{"formula": "RhF3 adsorbed on Si-terminated MnP-type RhSi(011) (axes b < a < c)", "xc": "rev-vdW-DF2", "minimum adsorbate–surface Rh–Si distance [Å]": 2.49, "shortest rhodium-rhodium bond from adsorbate to surface [Å]": 2.79, "minimum adsorbate–surface F–Si distance [Å]": 1.71, "longest intra-adsorbate Rh-F bond length [Å]": 2.12}
{"formula": "HfCl4/chlorinated rutile-TiO2(110) (Cl_t 2.6 nm⁻², Cl_br 2.6 nm⁻²)", "case": "molecularly adsorbed at 0.87 per nm²", "xc": "rev-vdW-DF2//r2SCAN+rVV10", "remark": "not checked against measurements; depends on the slab's thickness", "adsorption energy E_ads (negative = exothermic) [eV]": -0.81}